Hf(0001) on HfO2(100) (polar orthorhombic hafnia structure) was studied in r2SCAN+rVV10, where its interlayer distance at the interface equals 1.41 Å.
LaOBr(001)/PbS(100) was studied in r2SCAN+rVV10 with HSE06 band edges, where its valence band offset ΔEv (positive if lower in PbS) equals -3.44 eV and its conduction band offset ΔEc (positive if lower in PbS) equals 1.14 eV.
SnO2(110)/ScAlN2(110) [wurtzite (10-10)], coincidence cell 2 was studied in r2SCAN+rVV10, where its ideal work of separation (W_sep) equals 1.82 J/m2, its minimum interfacial distance equals 1.99 Å and its interface dipole (ID) equals 1.56 eV.
Within r2SCAN+rVV10, PrCd(110)/NaF(100) (remark: this method failed a lab check: work of separation) is found to have an ideal work of separation (W_sep) of 0.485 J/m2.
PtCoO2(0001)/V2O5(001) was studied in r2SCAN+rVV10, where its minimum interfacial distance equals 1.92 Å and its interface dipole (ID) equals -1.61 eV.
Within r2SCAN+rVV10, FeRh(110)/SiC(110) (F-43m) is found to have a minimum interfacial distance of 1.96 Å and an interface dipole (ID) of -0.607 eV.
Within r2SCAN+rVV10, the 1T-TaS2/1L-arsenene contact is found to have a Wad (unrelaxed) of 0.266 J/m2, an equilibrium interlayer distance deq of 3.32 Å, a WF of the contact of 5.21 eV and a ΔE_vac on adding the sheet of -0.316 eV.
Within r2SCAN+rVV10, FePd(100)/CuAlS2(110) is found to have a minimum interfacial distance of 2.25 Å and an interface dipole (ID) of -0.935 eV.